First-principles data

We ran r2SCAN ΔSCF on r2SCAN+rVV10 geometries on a surface Ti atom (bonded to 3 O and 3 N, and to C of the adsorbate; 0.9 Å below the adsorbate-free surface's top heavy atom) beside intact adsorbed CF2 on O-terminated TiN(111) (1 ML of O on the sites of the next N layer, with H on one third of the O atoms) (at a coverage of 1.08/nm²) (remark: its lab check passed, but had no case like this; an idealized termination; at best metastable, as a reacted form is lower) and found that its E_B(Ti 2p3/2) − E_B(substrate Ti 2p3/2) is 0.23 eV, its initial-state contribution to the Ti 2p3/2 core-level shift relative to the substrate peak is 0.44 eV and its final-state contribution to the Ti 2p3/2 core-level shift relative to the substrate peak is -0.21 eV.
When a Ti atom (in Cl3Ti; bonded to 3 Cl, and to 3 O of the surface) of the adsorbed product of the step TiCl4 → TiCl3* + Cl* on bare rutile TiO2(110) (coverage 0.87 per nm²) is calculated with PBEsol ΔSCF on r2SCAN+rVV10 geometries (remark: not checked against measurements; the product may have lower forms; less sure for a transition metal in a compound), the Ti 2p3/2 CLS relative to Ti coordinated to 4 Cl in an isolated TiCl4 molecule is -1.44 eV.
When a surface Ti atom (bonded to 8 Si, and to S of the adsorbate; 0.1 Å below the adsorbate-free surface's top heavy atom) beside reacted SOCl2 (split into S (on Si and Ti), O (on Si and Ti) and 2 × Cl (on Ti)) on clean (001)-oriented C54 TiSi2 surface (at a coverage of 0.64/nm²) is calculated with RPBE ΔSCF on r2SCAN+rVV10 geometries (remark: its lab check passed, but had no case like this; the thin slab distorts; the surface is metastable, as it has a lower form; other products may be lower), the E_B(Ti 2p3/2) − E_B(substrate Ti 2p3/2) is 0.43 eV.
We ran PBEsol ΔSCF on r2SCAN+rVV10 geometries on a Ti atom (in Cl3Ti; bonded to 3 Cl, and to As of the surface) of the adsorbed product of the step TiCl4 → TiCl3* + Cl* on clean (110) surface of GaAs (at a coverage of 0.74/nm²) (remark: not checked against measurements; the product may have lower forms; less sure, as electrons probably drifted into a level that the hole pulls down; less sure for a transition metal in a compound) and found that its Ti 2p3/2 CLS relative to Ti coordinated to 4 Cl in an isolated TiCl4 molecule is -3.59 eV.
We ran r2SCAN ΔSCF on r2SCAN+rVV10 geometries on a Ti atom (in Cl3Ti; bonded to 3 Cl, and to 3 O of the surface) of the adsorbed product of the step O-H* + TiCl4 → O-TiCl3* + HCl on hydroxyl-terminated MgO(111) with 13.1 bridging OH groups per square nanometer (at a coverage of 1.09/nm²) (remark: not checked against measurements; the product may have lower forms; less sure, as electrons probably drifted into a level that the hole pulls down; less sure for a transition metal in a compound) and found that its Ti 2p3/2 CLS relative to Ti coordinated to 4 Cl in an isolated TiCl4 molecule is -4.54 eV and its screening contribution to the Ti 2p3/2 binding energy shift with respect to Ti bound to 4 Cl atoms in gaseous TiCl4 is -1.16 eV.
We ran r2SCAN ΔSCF on r2SCAN+rVV10 geometries on a Ti atom (bonded to 4 O, and to Co of the surface) of intact adsorbed Ti(OMe)4 on bare CoSi2(111) slab whose topmost trilayer is Si–Co–Si (at a coverage of 0.91/nm²) (remark: not checked against measurements; less sure for a transition metal in a compound) and found that its core-level Ti 2p3/2 binding-energy shift (relative to Ti bonded to 4 O in gaseous Ti(OMe)4, after adding the adsorbate-free surface's work function) is -1.48 eV, its initial-state part of the Ti 2p3/2 shift (relative to Ti bonded to 4 O in gaseous Ti(OMe)4, after adding the adsorbate-free surface's work function) is 2.46 eV and its final-state (screening) part of the Ti 2p3/2 shift (relative to Ti bonded to 4 O in gaseous Ti(OMe)4, after adding the adsorbate-free surface's work function) is -3.94 eV.